- Lu4Hf3O12 (space group #2): r2SCAN calculated minimum direct band gap with spin-orbit coupling 4.89 eV
- Hf2ZrS6 (space group #12): r2SCAN+rVV10 calculated minimum direct band gap with spin-orbit coupling 1.30 eV
- AuGaSe2 (space group #84): r2SCAN+rVV10 calculated minimum direct band gap with spin-orbit coupling 2.65 eV
- Bi4Se3S3 (space group #26): r2SCAN+rVV10 calculated minimum direct band gap with spin-orbit coupling 0.87 eV